ωB97X-D3(BJ) run on transition state for the gas-phase abstraction reaction Si(CH3)4 + NH2 → Si(CH2)(CH3)3 + NH3, doublet pathway finished: absolute value of the imaginary frequency = 1783 1/cm, Hirshfeld charge of the first reactant fragment = 0.05 e, excess of spin-up over spin-down electrons on the first reactant's atoms = 0.47
ωB97X-V run on the transition state of the gas-phase ligand exchange RuCl4 + Al(C2H5)3 → Ru(C2H5)Cl3 + Al(C2H5)2Cl, singlet path finished: absolute value of the imaginary frequency = 61 1/cm, Hirshfeld charge of the first reactant fragment = 0.22 e
ωB97X-D3(BJ) run on gas-phase transition state for the protolysis AlH(CH3)2 + CH3CH(CH3)OH → AlH(CH3CH(CH3)O)(CH3) + CH4, singlet pathway finished: absolute value of the imaginary frequency = 1319 1/cm, Al–H distance for the extra bond between the two reactants = 1.80 Å, Mayer bond order of the additional Al–H bond between the two reactants = 0.14, Hirshfeld charge of the first reactant fragment = -0.04 e
ωB97X-D3(BJ) run on the transition state of the gas-phase protolysis Ta(NH2)3I2 + NH3 → Ta(NH2)4I + HI, singlet path finished: absolute value of the imaginary frequency = 154 1/cm, Hirshfeld charge of the first reactant fragment = 0.01 e
ωB97X-D3(BJ) run on the transition state of the gas-phase silylation W(CH3)6 + SiH4 → W(SiH3)(CH3)5 + CH4, singlet path finished: absolute value of the imaginary frequency = 744 1/cm, W–H distance for the extra bond between the two reactants = 1.79 Å, Mayer bond order of the additional W–H bond between the two reactants = 0.33, C–Si distance for the extra bond between the two reactants = 2.71 Å, Mayer bond order of the additional C–Si bond between the two reactants = 0.14, Hirshfeld charge of the first reactant fragment = -0.02 e
ωB97X-D3(BJ) run on the transition state of the gas-phase oxidative addition IrCl3 + CH3OH → IrH(CH3O)Cl3, triplet path finished: absolute value of the imaginary frequency = 1367 1/cm, Hirshfeld charge of the first reactant fragment = -0.12 e, excess of spin-up over spin-down electrons on the first reactant's atoms = 1.73
ωB97X-D3(BJ) run on the transition state of the gas-phase ligand exchange Ir(acac)(cod) + AlI3 → Ir(cod)I + Al(acac)I2, singlet path, step 2 of 2; acac: acetylacetonate, cod: 1,5-cyclooctadiene finished: absolute value of the imaginary frequency = 50 1/cm, Ir–I distance for the extra bond between the two reactants = 2.94 Å, Mayer bond order of the additional Ir–I bond between the two reactants = 0.30, Hirshfeld charge of the first reactant fragment = 0.05 e
ωB97X-D3(BJ) run on the transition state of the gas-phase addition VOCl3 + Si2H6 → V(SiH3O)(SiH3)Cl3, singlet path finished: absolute value of the imaginary frequency = 308 1/cm, V–Si distance for the extra bond between the two reactants = 2.70 Å, Mayer bond order of the additional V–Si bond between the two reactants = 0.34, Hirshfeld charge of the first reactant fragment = -0.23 e
ωB97X-D3(BJ) run on the transition state of the gas-phase protolysis WH3Cl3 + H2 → WH4Cl2 + HCl, singlet path finished: absolute value of the imaginary frequency = 604 1/cm, W–H distance for the extra bond between the two reactants = 2.00 Å, Mayer bond order of the additional W–H bond between the two reactants = 0.19, Hirshfeld charge of the first reactant fragment = -0.09 e
ωB97X-D3(BJ) run on activated complex in the gas-phase protolytic reaction between IrF5I and HI that yields IrF4I2 and HF, quartet path, step 1 of 2 finished: absolute value of the imaginary frequency = 154 1/cm, F–I distance for the extra bond between the two reactants = 2.32 Å, Mayer bond order of the additional F–I bond between the two reactants = 0.41, Hirshfeld charge of the first reactant fragment = -0.53 e, excess of spin-up over spin-down electrons on the first reactant's atoms = 2.27
ωB97X-D3(BJ) run on the transition state of the gas-phase protolysis IrF6 + (CH3)2NNH2 → Ir(CH3N(CH3)NH)F5 + HF, quartet path finished: absolute value of the imaginary frequency = 236 1/cm, Hirshfeld charge of the first reactant fragment = -0.47 e, excess of spin-up over spin-down electrons on the first reactant's atoms = 2.10
B3LYP-D4/C-PCM run on the transition state in the aqueous cleavage of the Sn-O bond of Sn(OH)2F-OSn(OH)3 (a cluster model of SnO2) by OH⁻, 3 further explicit waters, etchant at 1 mol/L, hydrolysis; at this point: Sn-O breaks finished: absolute value of the imaginary frequency = 58 1/cm
ωB97X-D3(BJ) run on ligand-exchange TS, Nb(CH3)3Cl2 + SiH3N(CH3)2 → Nb(N(CH3)2)(CH3)3Cl + SiH3Cl, in the gas phase, singlet pathway finished: absolute value of the imaginary frequency = 115 1/cm, Hirshfeld charge of the first reactant fragment = 0.00 e
ωB97X-D3(BJ) run on TS of the ligand exchange SiH2I2(g) + Al(C2H5)3(g) → SiH2ICH2CH3(g) + Al(C2H5)2I(g), singlet pathway finished: absolute value of the imaginary frequency = 99 1/cm, Si–Al distance for the extra bond between the two reactants = 2.80 Å, Mayer bond order of the additional Si–Al bond between the two reactants = 0.17, Hirshfeld charge of the first reactant fragment = -0.07 e
ωB97X-D3(BJ) run on TS of the ligand exchange Pt(CH3)2(CO)2(g) + AlH3(g) → PtH(CH3)(CO)2(g) + AlH2(CH3)(g), singlet pathway finished: absolute value of the imaginary frequency = 70 1/cm, Pt–Al distance for the extra bond between the two reactants = 2.67 Å, Mayer bond order of the additional Pt–Al bond between the two reactants = 0.26, Hirshfeld charge of the first reactant fragment = 0.24 e
ωB97X-D3(BJ) run on transition state of the gas-phase protolysis Mo((CH3)3CN)2Cl2 + N2H4 → Mo((CH3)3CN)2(NH2NH)Cl + HCl, elementary reaction 1 of 2 in the spin-singlet route finished: absolute value of the imaginary frequency = 25 1/cm, Cl–H distance for the extra bond between the two reactants = 2.16 Å, Mayer bond order of the additional Cl–H bond between the two reactants = 0.17, Hirshfeld charge of the first reactant fragment = -0.32 e